First-principles data

We ran r²SCAN+rVV10 on the etch step (*O)2SiF2 + PF5(g) → (*O)SiF3 + *OPF4 (PF5 breaking the Si-O back bond; once the site has reacted with 1 HF) on OH-terminated amorphous SiO2 (4.1 OH nm⁻²) (at the silicon atom that originally has 1.57 and 1.58 Å Si-F bonds and 1.59 and 1.61 Å Si-O bonds, losing the 1.59 Å bond, 1.45 nm² per cell) (remark: one patch of a glass that a learned potential made; one site of one small amorphous model; the surface is metastable, as it has a lower form) and found that its Si-F distance at the transition state (a bond that the reaction forms) is 1.80 Å, its O-P distance at the transition state (a bond that the reaction forms) is 1.76 Å, its fluorine–phosphorus separation in the transition state for the bond that breaks is 1.82 Å and its silicon–oxygen separation in the transition state for the bond that breaks is 1.89 Å. We ran r²SCAN+rVV10 on the etch step (*Si)2(*SiH)SiF + HF(g) + H2O(g) → (*Si)2SiF2 + *SiH2 + H2O(g) (HF breaking the Si-Si dimer bond, with H2O as the proton's relay; biaxially strained by +2%) on Si(100)-2×1 with the dangling bond of every dimer atom saturated by one H (1.23 nm² surface cell) (remark: the saddle covers only part of the step) and found that its Si-F distance at the transition state (a bond that the reaction forms) is 1.67 Å, its O-H distance at the transition state (a bond that the reaction forms) is 1.01 Å, its Si-H distance at the transition state (a bond that the reaction forms) is 2.10 Å, its fluorine–hydrogen separation in the transition state for the bond that breaks is 1.52 Å, its oxygen–hydrogen separation in the transition state for the bond that breaks is 1.05 Å and its TS bond distance of the Si–Si bond cleaved in the reaction is 3.34 Å. When the etch step (*N)2SiF2 + HF(g) → (*N)SiF3 + *NH (HF breaking the Si-N back bond; once the site has reacted with 1 HF; the site also has a dative bond to *NH2) on NH2/NH-terminated β-Si3N4(0001) (6.0 and 6.0 nm⁻², respectively) (1.50 nm² surface cell) is calculated with r²SCAN+rVV10, the silicon-fluorine distance in the transition-state geometry, for the bond that forms is 2.41 Å, the nitrogen-hydrogen distance in the transition-state geometry, for the bond that forms is 1.36 Å, the fluorine-hydrogen distance in the transition-state geometry, for the bond that breaks is 1.12 Å, the silicon-nitrogen distance in the transition-state geometry, for the bond that breaks is 1.98 Å and the lower-bound estimate of the imaginary harmonic frequency at the transition state is 493 cm^-1. When the etch step (*Ge)(*GeH)(*Si)SiF + HF(g) + H2O(g) → (*GeH)(*Si)SiF2 + *GeH + H2O(g) (HF breaking the Si-Ge back bond, with H2O as the proton's relay) on dimerized Si0.5Ge0.5(100)-(2×1) with all dimer atoms singly capped by hydrogen (attack on the 2.39 Å bond of Si, initial distances to F, Si, Ge and Ge of 1.61, 2.36, 2.39 and 2.46 Å respectively, 1.22 nm² slab cell) is calculated with r²SCAN+rVV10 (remark: one random arrangement of the alloy; the saddle covers only a later part of the step), the Si-F distance at the transition state (a bond that the reaction forms) is 1.65 Å, the O-H distance at the transition state (a bond that the reaction forms) is 0.98 Å, the Ge-H distance at the transition state (a bond that the reaction forms) is 1.91 Å, the fluorine–hydrogen separation in the transition state for the bond that breaks is 1.69 Å, the oxygen–hydrogen separation in the transition state for the bond that breaks is 1.15 Å and the silicon–germanium separation in the transition state for the bond that breaks is 3.18 Å.